Computed values

compound  symmetry  case  experiment  theory  remark  result
Au  -  thin (111)-oriented layer, thickness t ≈ 12 Å  -  DFT (PBE)  -  a-axis lattice constant 2.952 angstrom; average nearest-neighbour interatomic distance 2.940 angstrom; height difference Δz between the highest and lowest atoms 9.611 angstrom
O2 Si1  P1, triclinic  neutral Li in an interstitial position, cell size N_atoms = 24  undoped O2 Si1 (phase not stated): band gap = 9.0 eV (indirect)  DFT (PBE)  -  theoretical maximum bandgap in the neighbourhood of the Fermi energy 5.484 eV; theoretical energy of the lowest unoccupied state relative to the highest occupied state 0.000 eV
C4 Hf2 Mo1 Si1  P3m1, trigonal  -  -  DFT (PBE)  -  mean density of states in a window of roughly ±0.4 eV centred on EF 0.282 states/eV per atom
Ti  Fm-3m, cubic  (110)-oriented surface, 14.3 Å thick film  -  DFT (PBEsol)  -  mean density of states in a window of roughly ±0.2 eV centred on EF 1.588 states/eV per atom
ordered Sn0.2Si0.3Ge0.5  R3m, rhombohedral  Ga at the Sn position (site 2 of 2), with 25% gallium  -  r2SCAN meta-GGA  -  a-axis lattice constant 4.026 angstrom; mean dopant–neighbour distance over the 4 closest atoms 2.445 angstrom; per-atom volume change ΔV/V0 -2.629 %
Al1 Ga1 O3  R32, rhombohedral  neutral O vacancy (site 2 of 2), 40-atom supercell, referenced to the pure elements  -  PBE+D3(BJ)  doubtful: it includes the strain energy of another functional's geometry  E_f 6.27 eV
As4 Br3 P3  Cm, monoclinic  freestanding sheet, 1-layer slab  -  PBE+D3(BJ)  doubtful  conduction band minimum below the vacuum level 4.45 eV
galena (PbS)  Fm-3m, cubic  Sb at the Pb position, 1 in every 16 substituted  -  DFT (PBE)  doubtful  substitution energy E_sub 1.03 eV